Simulation summary

Task: estimate the RPA@r2SCAN result for ScGaF6 (#148).
Answer: heat of formation -3.50 eV/atom

Q: What does rev-vdW-DF2 give for PtBr2I2 (#65)?
A: The heat of formation is -0.52 eV/atom.

Task: estimate the DFT (PBEsol) result for Sr2Mg2ZnAu3In4 (#8).
Answer: heat of formation -0.46 eV/atom

Q: What does MS-B86bl give for TaFe3 (#221)?
A: The heat of formation is -0.02 eV/atom.

Task: estimate the MACE-MPA-0 (machine-learned potential) result for Sc4SbS3 (#25).
Answer: heat of formation -1.53 eV/atom

Q: What does rev-vdW-DF2 give for YSc2Pb4 (#71) (remark: doubtful: it includes the strain energy of another functional's geometry)?
A: The heat of formation is -0.24 eV/atom.

Q: What does RPA@r2SCAN give for Ga2B4N5P (P3m1)?
A: The heat of formation is 0.12 eV/atom.

Q: What does DFT (r2SCAN) give for Sr3CaO4 (#221)?
A: The heat of formation is -3.00 eV/atom.